Calculated properties

Crystal; Symmetry; System; Method; Minimum Li–F distance at maximum stress among atoms that are neighbors in the unstrained crystal [Å]; Longest Li-F distance at maximum stress among pairs that are neighbours in the undeformed lattice [Å]
cubic LiF; Fm-3m; in shear on (001) along [110], other stresses relaxed; r2SCAN; 1.96; 2.17